[DFT-PBEsol] Zn3SSeTe (space group P3m1, #156), biaxially strained by -1% in the (0001) plane: perpendicular strain ε_⊥ along the (0001) normal = 0.644 %
[DFT-PBEsol] rhombohedral bismuth iron oxide (space group R3c, #161), biaxially strained by +3.6% in the (0001) plane: perpendicular strain ε_⊥ along the (0001) normal = -2.646 %
[DFT-PBE] SnMn3N (space group R-3m, #166), biaxially strained by +1% in the (0001) plane: perpendicular strain ε_⊥ along the (0001) normal = -0.529 %
[DFT (LDA)] ordered Na0.75Li0.25S (space group P-3m1, #164), biaxially strained by -1.2% in the (0001) plane: perpendicular strain ε_⊥ along the (0001) normal = 0.430 %
[DFT-PBE] ZnAu4 (space group R-3m, #166), biaxially strained by -1.2% in the (0001) plane: perpendicular strain ε_⊥ along the (0001) normal = 1.357 %
[DFT-PBE] Bi2Au4Ba (space group R-3m, #166), biaxially strained by +1% in the (0001) plane: perpendicular strain ε_⊥ along the (0001) normal = -1.101 %
[DFT-PBEsol] Ba2H3NO6 (space group P-62m, #189), biaxially strained by +1.2% in the (0001) plane: perpendicular strain ε_⊥ along the (0001) normal = -0.742 %
[DFT-PBE] Hf5SnN8 (space group R-3m, #166), biaxially strained by -2% in the (0001) plane: perpendicular strain ε_⊥ along the (0001) normal = 1.632 %
[DFT-PBEsol] MgCaLi4Si2 (space group R3m, #160), biaxially strained by +1% in the (0001) plane: perpendicular strain ε_⊥ along the (0001) normal = -3.553 %
[DFT-PBEsol] RuMnAs (space group P-62m, #189), biaxially strained by -3% in the (0001) plane: perpendicular strain ε_⊥ along the (0001) normal = 3.428 %
[DFT-PBEsol] AlB2-type HfB2 (space group P6/mmm), +1.6% biaxial strain in the (0001) plane: perpendicular strain ε_⊥ along the (0001) normal = -0.901 %
[DFT-PBE] AlGa2NAs2 (space group P3m1, #156), biaxially strained by -1.5% in the (0001) plane: perpendicular strain ε_⊥ along the (0001) normal = 0.768 %
[DFT-PBEsol] CdGeO3 (space group R-3c), +2% biaxial strain in the (0001) plane: perpendicular strain ε_⊥ along the (0001) normal = -1.329 %
[DFT-r2SCAN] K3Sb2Cl9 (space group P321, #150), biaxially strained by +1.5% in the (0001) plane: perpendicular strain ε_⊥ along the (0001) normal = -0.999 %
[DFT-PBE] VNiF (space group R3m), -0.75% biaxial strain in the (0001) plane: perpendicular strain ε_⊥ along the (0001) normal = 0.392 %
[DFT-PBEsol] Cu6ZnGe (space group P-6m2), +1.6% biaxial strain in the (0001) plane: perpendicular strain ε_⊥ along the (0001) normal = -1.118 %
[DFT-PBEsol] RuLuB (space group P-62m, #189), biaxially strained by +2% in the (0001) plane: perpendicular strain ε_⊥ along the (0001) normal = -1.867 %
[DFT-PBE] ordered Mg0.625Zn0.375O (space group R3m, #160), biaxially strained by -1% in the (0001) plane: perpendicular strain ε_⊥ along the (0001) normal = 0.412 %
[rev-vdW-DF2] PtHfSe4 (space group P-3m1, #164), biaxially strained by -2.25% in the (0001) plane: perpendicular strain ε_⊥ along the (0001) normal = 2.147 %
[rev-vdW-DF2] 1T-platinum disulphide, biaxially strained by -3.6% in the (0001) plane: perpendicular strain ε_⊥ along the (0001) normal = 9.103 %
[DFT-PBEsol] AgIr8La3 (space group R3m, #160), biaxially strained by +0.75% in the (0001) plane: perpendicular strain ε_⊥ along the (0001) normal = -0.599 %
[PBE+D3(BJ)] 1T-stannic selenide (space group P-3m1, #164), biaxially strained by +3% in the (0001) plane: perpendicular strain ε_⊥ along the (0001) normal = -4.109 %
[DFT-PBE] ordered AlP0.875As0.125 (space group R3m, #160), biaxially strained by -1.5% in the (0001) plane: perpendicular strain ε_⊥ along the (0001) normal = 0.786 %
[DFT-PBE] Al3Co4Si (space group R3, #146), biaxially strained by -0.8% in the (0001) plane: perpendicular strain ε_⊥ along the (0001) normal = 0.531 %